lone V ad-atom directly on GaN(10-10), with no layer in between by transition-state theory on HSE06//r2SCAN+rVV10 with r2SCAN+rVV10's prefactor (remark: the same calculation in r2SCAN+rVV10 missed its lab check on barriers; the adatom is metastable, as it's lower once it enters or rearranges the surface; assumes that the spin changes freely along the path; functionals disagree on its spin) => single-path hopping rate in the second most favourable direction at 25 °C 6.1e-19 s⁻¹, single-path hopping rate in the second most favourable direction at 100 °C 1.3e-12 s⁻¹, single-path hopping rate in the second most favourable direction at 250 °C 2.1e-05 s⁻¹, single-path hopping rate in the second most favourable direction at 400 °C 0.21 s⁻¹
amorphous In-Ga-Zn-O (In:Ga:Zn = 1:2:1), O atom (of a hydroxyl; neighbours Ga at 1.89 Å (which has 4 O), Ga at 1.97 Å (5 O); H at 0.984 Å; 0.98 Å from the defect) at interstitial H (charge +1; as a hydroxyl; nearest metals Ga at 2.3 Å, Ga at 2.4 Å, In at 2.8 Å, Ga at 2.9 Å and In at 3.0 Å), broadening width 1 eV, energies corrected to reproduce the experimental peak in ZnO by r2SCAN with half a core hole (remark: such values missed their lab check; a learned potential made the glass; includes a lasting rearrangement of the glass) => O K-edge absorption onset at a cross section of 0.25 Mb 534.52 eV, centre of gravity of the oxygen K-edge X-ray absorption spectrum over 528–548 eV 540.19 eV, energy position of peak 1 of 2 in the O K-edge X-ray absorption near-edge structure 538.9 eV, O K-edge photoabsorption peak location (no. 2 of 2) 542.1 eV
missing O atom with H added, near the boundary of amorphous HfO2 on amorphous SiO2, depth in a-SiO2 = 1.5 Å, relative to interface 1 by HISS (remark: one site in one model; shallow levels aren't counted; the passivant doesn't stay bonded at the defect; the defect moves or rebonds away from this site; includes a wider rearrangement of the stack; its depth differs with its charge) => preferred charge state for a Fermi level at the valence band top of amorphous HfO2 3 e, most stable charge state when E_F lies at the CBM of a-HfO2 -1 e
Zr (zirconium) (space group P63/mmc, #194), F in an interstitial position, lowest-energy site, F coordinated by 6 Zr, relative to gas-phase F2 by RPBE on rescaled r2SCAN geometries (remark: not checked against measurements) => energy of solution ΔE_sol (ZPE not included) -3.30 eV, heat of solution with the ZPE correction calculated in r2SCAN -3.28 eV
β-ZrF4(100) carrying one extra ZrF4 formula unit, reaction Zr* + 4 F* + 4 H2O(g) → Zr(OH)4(g) + 4 HF(g) at the added Zr atom (originally bonded to 6 F), cell area 1.54 nm² by HSE06-D3(BJ)//r2SCAN+rVV10 (remark: r2SCAN+rVV10 missed its lab check on which materials etch) => overall reaction energy per atom removed 3.86 eV
α-cristobalite SiO2(101) with 4.9 single silanols per nm², C atom (in a molecule with no bond to the surface; bonded to H and 2 C; one of 3 alike) of intact adsorbed pyridine, coverage 0.61 per nm² by PBEsol ΔSCF on r2SCAN+rVV10 geometries (remark: not checked against measurements) => core-level C 1s binding-energy shift relative to C bonded to H and 2 C in gaseous pyridine, a mean over 3 such atoms -0.05 eV
amorphous ternary oxide containing indium and zinc in a mole ratio of 5 to 1, O atom (bonded to 4 In; 3.38 Å from the defect) at an O vacancy (charge +2; the missing O was bonded to 4 In; nearest metals In at 2.3 Å, In at 2.7 Å, In at 2.7 Å, In at 2.8 Å and In at 3.4 Å) by DFT (r2SCAN) (remark: such values missed their lab check; a learned potential made the glass) => ¹⁷O QCC (C_Q) 1.92 MHz, quadrupole asymmetry parameter η 0.56
gas-phase protolysis Ru(C2H5)Cp(CO)2 + CH3CH2OH → Ru(CH3CH2O)Cp(CO)2 + C2H6 by ωB97M-V//ωB97X-D3(BJ) (remark: this method missed its lab check on activation energies) => enthalpy barrier at 298 K with respect to the free reactants on the singlet potential energy surface 207.1 kJ/mol
the gas-phase protolysis GeH(OCH3)3 + CH3OH → Ge(OCH3)4 + H2 by PW6B95-D3(BJ)//ωB97X-D3(BJ) => heat of reaction ΔH at 298 K -34.9 kJ/mol
wurtzite AlN co-doped with 25% Mg and 25% Hf on the cation sublattice, with the dopants filling adjacent basal planes one after another, Al24Mg12Hf12N48 cell at zero stress, most favorable ferroelectric switching path found without constraints in 48 formula units by r2SCAN+rVV10 => volume per cation site at the transition state 23.48 Å^3, transition-state c/a ratio 1.368, theoretical E_gap (at the transition state) 2.83 eV
TS of the protolysis AlH(CH3)2(g) + HN(CH3)2(g) → Al(N(CH3)2)(CH3)2(g) + H2(g), reaction path with 2S+1 = 1 by ωB97X-D3(BJ) => r_H–H (bond being formed) 0.99 Å, Mayer bond order of the forming H-H bond 0.50
bare W(110) surface, Ti atom (in Cl2Ti; bonded to 2 Cl, and to 4 W of the surface) of the adsorbed product of the step TiCl3* → TiCl2* + Cl* (earlier: TiCl4 dissociates at its bond to Cl), coverage 0.88 × 10¹⁴ cm⁻² by r2SCAN ΔSCF on r2SCAN+rVV10 geometries (remark: not checked against measurements; the product may have lower forms; less sure for a transition metal in a compound) => Ti 2p3/2 BE shift from Ti with 4 bonded Cl neighbors in TiCl4 vapor (WF of the adsorbate-free surface added) -6.10 eV, initial-state Ti 2p3/2 binding energy shift (vs. Ti bound to 4 Cl in gaseous TiCl4, work function of the adsorbate-free surface added) -2.51 eV, final-state (FS) term of the Ti 2p3/2 CLS (ref. Ti bound to 4 Cl in TiCl4 gas, adsorbate-free surface WF added) -3.59 eV
pristine amorphous Al2O3, etch step *AlBr + HBr(g) → *AlBr-Br + H (on 1 Br) (HBr splitting its H-Br bond; once the site has reacted with 1 HBr), initial-state d(Al–O) = 1.71, 1.79, 1.82 Å, d(Al–Br) = 2.27 Å, 1.11 nm² surface cell by RPBE//r2SCAN+rVV10 (remark: not checked against measurements; one patch of a glass that a learned potential made; other bonds change too; the product isn't quite the equation's) => energy change on forming the product from the separated reactants -0.09 eV
gaseous RuH(GeH3)(CO)3 by ωB97X-D3(BJ) => molecular dipole moment 2.01 D
polar orthorhombic (Pca21) HfO2 with Y on 12.5% of the cation sites and compensating vacancies on 3.12% of the O sites, (111) film at 0% biaxial strain, one quasi-random Hf28Y4O62 cell, uniform polarization reversal through the tetragonal structure by r2SCAN+rVV10 (remark: the tetragonal structure is distorted) => average anion displacement relative to the cations 0.411 Å, path-averaged Z* per anion -1.99 e
amorphous In-Ga-Zn oxide (In:Ga:Zn = 2:1:2), O atom (bonded to 1 Ga and 3 Zn; 3.65 Å from the defect) at interstitial H (charge -1; as H on metal; nearest metals Zn at 1.6 Å, Ga at 1.8 Å, In at 2.8 Å, In at 3.1 Å and In at 3.3 Å) by DFT (r2SCAN) (remark: such values missed their lab check; a learned potential made the glass; usually not the lowest form at this charge; the sign means little, as η is near 1) => ¹⁷O QCC (C_Q) 2.61 MHz, quadrupole asymmetry parameter η 0.99